the first intermediate in the aqueous cleavage of the Si-Si bond of Si(OH)3-SiF3 (a cluster model of silicon) by water, 3 further explicit waters, in pure water, associative path; at this point: adduct | ωB97M-V/SMD//B3LYP-D4 | Wiberg bond index of the Si–Si bond to the leaving group: 0.75 | intrinsic atomic orbital (IAO) charge on the Si center: 1.52 e | IAO charge q(Si) of the leaving atom: 1.51 e